DFT results

When KMo2AgC2 [P-6m2] (+0.75% [0001] uniaxial strain) is calculated with PBE, the mean transverse strain ε_trans is -0.153 %. We ran PBE on wurtzite BP [P63mc] (+3% uniaxial strain along [11-20]) and found that its mean transverse strain ε_trans is -0.268 %. We ran PBE on trigonal lithium niobate (+2.4% [0001] uniaxial strain) and found that its mean transverse strain ε_trans is -0.563 %. When Mg2ZnO3 [P-3m1] (-0.8% [1-100] uniaxial strain) is calculated with r2SCAN, the mean transverse strain ε_trans is 0.187 %. We ran PBEsol on GaB12C2 [R-3m] (+1.2% [0001] uniaxial strain) and found that its mean transverse strain ε_trans is -0.102 %. When RbKHgO2 [I4mm] (-1.2% [001] uniaxial strain) is calculated with PBE, the mean transverse strain ε_trans is 0.482 %. We ran PBE on Na6SbBi [P-6m2] (+0.5% [1-100] uniaxial strain) and found that its mean transverse strain ε_trans is -0.112 %. When Mo2SSe2Te [P3m1] (-2.25% [0001] uniaxial strain) is calculated with PBE+D3(BJ), the mean transverse strain ε_trans is 0.171 %. When Cd6S3Se2Te [P31m] (-1.5% uniaxial strain along [1-100]) is calculated with PBE, the mean transverse strain ε_trans is 0.507 %. When GaAl2 [P-3m1] (+1.5% [0001] uniaxial strain) is calculated with PBE, the mean transverse strain ε_trans is -0.170 %. We ran PBEsol on Mn2AuZn [P4/mmm] (-1% [110] uniaxial strain) and found that its mean transverse strain ε_trans is 0.310 %. We ran PBE on SrCr2As2 [I4/mmm] (+2.4% [001] uniaxial strain) and found that its mean transverse strain ε_trans is -0.823 %. When SrSnBi2 [I4/mmm] (-0.8% [110] uniaxial strain) is calculated with PBEsol, the mean transverse strain ε_trans is 0.268 %. When InGaN2 [Pmc2_1] (-1.5% [001] uniaxial strain) is calculated with PBE (remark: doubtful), the mean transverse strain ε_trans is 0.431 %. We ran PBE+D3(BJ) on VHfSSe3 [P3m1] (+2% [11-20] uniaxial strain) and found that its mean transverse strain ε_trans is -0.448 %. We ran PBE on tetragonal BaNi2As2 (+1% [001] uniaxial strain) and found that its mean transverse strain ε_trans is -0.349 %.